Calculated properties

BeCd$_{2}$Zn$_{2}$Te$_{5}$ (R3m) by r²SCAN -> electron effective mass m* 0.12 m0
PdNiSn4 (P4/mmm) by DFT-LDA -> lowest q = 0 optical phonon frequency ν$_{opt}$ (minus sign if imaginary) 72.65 cm^-1
Cu$_{3}$InC (Pm$\bar{3}$m) by vdW-DF3-opt2 -> density of states N(E) averaged over approximately E$_{F}$ ± 0.2 eV 0.323 states/eV per atom
ScZrNi$_{2}$ (Amm2) by HSE (remark: doubtful: it includes the strain energy of another functional's geometry) -> ΔH$_{f}$ -0.47 eV atom⁻¹
ordered AlP$_{0.2}$As$_{0.8}$ (Imm2) by r²SCAN (remark: doubtful) -> electron effective mass m* 0.32 m0
Hf$_{2}$Pt$_{2}$S$_{2}$Te$_{5}$Se (Cm) by GGA-PBEsol (remark: without LO-TO splitting) -> maximum zone-center phonon frequency (no LO-TO splitting) 373 cm^-1
Y6WO12 (R-3), +1.2% uniaxial strain along [0001] by PET-MAD-S 1.6 (machine-learned potential) -> ΔE vs. the undeformed cell 1.252 meV per atom, uniaxial stress (tension positive) 2.461 GPa
Y2H2SOSe2 (Pm) by GGA-PBEsol (remark: doubtful: the cell and its end members may not have kept one structure) -> mixing energy relative to YHOSe and YHSSe in the P21/m structure 89.06 meV per atom
VMo$_{2}$AlC$_{2}$ (P6$_{3}$/mmc) by GGA-PBEsol -> ΔH$_{f}$ -0.35 eV atom⁻¹
Ca$_{2}$AgSn (Fm$\bar{3}$m) by DFT-LDA -> V/N 24.4 Å³ per atom
ZrIr2SSe5 (Cm), at 4.5 GPa by HSE (remark: doubtful: the average over energy may be far from the value at the Fermi level itself, and can even change the other way) -> density of states N(E) averaged over approximately E$_{F}$ ± 0.2 eV 0.379 states/eV per atom
Ir$_{4}$Mg$_{4}$AlB (C2/m) by r²SCAN -> density 9.569 g/cm^3, average nearest-neighbor distance ⟨d$_{NN}$⟩ 2.356 angstrom, lattice parameter a 6.563 angstrom, cell parameter along the b axis 8.134 angstrom, lattice parameter c 6.550 angstrom, conventional-cell β 116.2 °